transition-state theory on r2SCAN+rVV10 (no better than guessing on published processes) run on W(110) (clean) vs. a-SiO2 (4.1 OH nm⁻²), initial uptake of HfCl4 after the inhibitor thiophene (100 Pa; a layer with a one-molecule gap in each cell wherever it stays), precursor gas at 10 Pa (remark: this method missed its lab check on sticking probabilities; first steps on ideal surfaces, not a film's selectivity; one patch of a glass that a learned potential made; the slab has a lower form; this approach missed its lab check on selectivity; uptake on W(110) may be too high) finished: base-10 logarithm of the uptake rate on W(110) relative to SiO2 at 150 °C = 0.0, base-10 logarithm of the uptake rate on W(110) relative to SiO2 at 250 °C = 0.0, base-10 logarithm of the uptake rate on W(110) relative to SiO2 at 350 °C = 0.0